First-principles data

When tetragonal lithium indium telluride (LiInTe$_2$) (P4/mmm, tetragonal) is calculated with DFT (PBE) (remark: doubtful), the average DOS within approximately ±0.4 eV of the Fermi level is 0.469 states/eV per atom.

We ran DFT (PBE) on thallium-site lead ($\mathrm{Pb_{Tl}}$) in hexagonal Tl$_2$VCS (P$\bar{6}$m2, hexagonal) (x_Pb = 25%) and found that its average DOS within approximately ±0.4 eV of the Fermi level is 0.502 states/eV per atom, its spin polarization around the Fermi energy is 47.67 %, its net spin magnetic moment per cell is 1.663 μB and its largest local spin magnetic moment μ$_{spin}$ is 0.890 μB.

When aluminum-site germanium ($\mathrm{Ge_{Al}}$) in tetragonal ruthenium aluminide (RuAl) (P4/mmm, tetragonal) (-2.4% biaxial strain in the (001) plane, 1/16 doping) is calculated with DFT (PBEsol), the average DOS within approximately ±0.4 eV of the Fermi level is 0.673 states/eV per atom.

We ran rev-vdW-DF2 on a neutral V vacancy in MoVSeTe3 (P3m1) (24-atom cell) and found that its average DOS within approximately ±0.4 eV of the Fermi level is 0.390 states/eV per atom and its largest local spin magnetic moment μ$_{spin}$ is 0.000 μB.